tetragonal zinc hydride in I-42d, tetragonal; DD-r²SCANH with spin-orbit coupling; calculated band gap: 5.62 eV
Ba6Ti3Te2O18 in R-3m; HSE06; calculated band gap: 3.38 eV
trigonal CdPb2S3 in P3m1, trigonal; HSE06; calculated band gap: 1.48 eV
monoclinic ZnBa2As2S6 in P2_1, monoclinic; HSE06; calculated band gap: 2.69 eV